DFT results

1. LuBiO4 (C2/c), neutral Lu vacancy, 24-atom cell, from the pure elements: LDA (remark: doubtful: it includes the strain energy of another functional's geometry) energy of formation 15.21 eV
2. InGaS2Se (Cm): r²SCAN formation energy from the elements -0.74 eV atom⁻¹